First-principles data

compound, system, theory, remark, k_B T² d ln k_des/dT for molecular desorption at 250 °C [eV], base-10 logarithm of the rate constant for desorption of the intact molecule in s⁻¹ at 150 °C, base-10 logarithm of the rate constant for desorption of the intact molecule in s⁻¹ at 250 °C, base-10 logarithm of the rate constant for desorption of the intact molecule in s⁻¹ at 350 °C
monoclinic HfO2(-111) hydroxylated to 2.3 OH/nm² at terminal sites and 2.3 OH/nm² at bridging sites, "bis(ethylcyclopentadienyl)ruthenium adsorbed on a full inhibitor layer of (dimethylamino)trimethylsilane (bound by SiMe3(NMe2) + H* → SiC3H9* + C2H7N; 3.1 per nm²), less one molecule per cell,, slab cell with a surface area of 1.31 nm²", transition-state theory on ωB97M-V//r²SCAN+rVV10, not checked against measurements; the reference layer relaxed to a lower form; with estimated vibrations, 0.80, 8.7, 10.5, 11.7